cadmoselite (cadmium(II) selenide), Sb_Cd, with the pure elements as reservoirs; rev-vdW-DF2 with HSE06 band edges (remark: not checked against measurements); E_form (EF at midgap) 1.41 eV; thermodynamically stable charge state at EF = E_VBM + Eg/2 1 e
zinc-blende boron nitride, Cl_N, with the pure elements as reservoirs; rev-vdW-DF2 with HSE06 band edges (remark: not converged with the cell's size; an unsure finite-size correction; not checked against measurements); E_form (EF at midgap) 9.14 eV; thermodynamically stable charge state at EF = E_VBM + Eg/2 2 e